First-principles data

## HfRuCoAl (F-43m, cubic)
r²SCAN results
lattice constant a: 6.113 Å
density: 10.63 g/cm³
mean distance to the nearest neighbour: 2.647 Å

## Co3Ge (Pm-3m)
mBEEF results
net moment: 1.2 μB/atom

## SnTeSe₄ (C2/m, monoclinic)
HSE06+D3(BJ) results
energy of formation: -0.2 eV/atom

## SrIrZn2 (R3m), -1.5% biaxial strain in the (0001) plane
SevenNet-l3i5 (machine-learned potential) results
remark: without LO-TO splitting
top optical phonon: 233 cm-1

## ordered In₂S₂Te₀.₅Se₀.₅ (Imm2, orthorhombic)
DD-r2SCANH results
calculated band gap: 3.1 eV

## OsAsSb (Pmn2₁, orthorhombic)
GGA-PBEsol results
remark: without LO-TO splitting
top optical phonon: 289 cm-1

## Zn5S2Se3 (R-3m)
r²SCAN results
remark: without LO-TO splitting
top optical phonon: 280 cm-1

## vacancy-ordered double perovskite rubidium hexabromotellurate(IV)
rSCAN results
volume: 35 Å³/atom

## Hf₃N₂ (C2/m, monoclinic)
SCAN+rVV10 results
density of states within about 0.4 eV of the Fermi level: 0.309 states/eV per atom

## Na₂KAt₃ (P-3m1, trigonal)
GGA-PBEsol results
mean electron mass: 0.21 m_e

## KNa₂BP₂ (I4/mmm, tetragonal)
TASK results
hole mass (harmonic mean over directions): 1.154 m_e

## Sr6Ag3AlSn2 (C2)
HSE06 results
volume: 34 Å³/atom